Computed values

When V3Ru2 in No. 123 is calculated with AM05, the electronic DOS in a window of about ±0.2 eV centered on the Fermi energy is 1.121 states/eV per atom.